Computed values

BaSr3Zn8Al2Sn6 (Fmm2) | LDA (remark: doubtful: it includes the strain energy of another functional's geometry) | mixing enthalpy with respect to P-4m2 Ba2Zn4AlSn3 and P-4m2 Sr2Zn4AlSn3: 2.428 meV per atom